HSE06 predicts that monoclinic Ag₂MgMnO₄ (P2/m, #10) has a min. Ag–1NN distance of 2.078 Å and a longest Ag bond length in the first coordination shell of 2.087 Å.
r²SCAN predicts that tetragonal Ag₆CaGe₂ (P4/mmm, #123) (-1% (001) biaxial strain) (remark: doubtful: the k-mesh, or the interpolation on it, may be too coarse) has a min. Ag–1NN distance of 2.615 Å.
r²SCAN predicts that orthorhombic AgAuBa₂In (Imm2, #44) (remark: doubtful) has a min. Ag–1NN distance of 2.931 Å.
r²SCAN gives monoclinic Ag₃AuBa₃In₂ (Cm, #8) a min. Ag–1NN distance of 2.825 Å and a longest Ag bond length in the first coordination shell of 3.626 Å.